Calculated properties

[r2SCAN] MgPd5Cu2 (I4/mmm): Cu quadrupolar coupling constant CQ (absolute value) = 11.5 MHz, highest Cu NQR frequency = 6.24 MHz
[r2SCAN+rVV10] K2U2HfSe6 (#12): Hf quadrupolar coupling constant CQ (absolute value) = 273 MHz, highest Hf NQR frequency = 55.2 MHz